First-principles data

Formula	Space group	Case	Theory	Site-averaged isomer shift δIS (rel. to Ir metal) [mm/s]
Sc4Ir5Ga	P4/mmm	193Ir Mössbauer spectrum	r²SCAN	0.57
Hf1 Ir3 Sc2	Cmmm	Mössbauer hyperfine parameters of 193Ir	r²SCAN	1.18
TiIr3Ga2	P4/mmm	193Ir Mössbauer spectrum	r²SCAN	-0.19
Cr2 Ir3 Rh3	Pm	Mössbauer hyperfine parameters of 193Ir	r²SCAN	0.82
Ir2 Mg3 P2	Cmcm	Mössbauer hyperfine parameters of 193Ir	r²SCAN	0.51
ScZr5Ir6	C2/m	193Ir Mössbauer spectrum	r²SCAN	1.35
Cu1 Ir6 Ru1	P4/mmm	Mössbauer hyperfine parameters of 193Ir	r²SCAN	0.29
Fe1 Ir3 Sc4	I4/mmm	Mössbauer hyperfine parameters of 193Ir	r²SCAN	1.44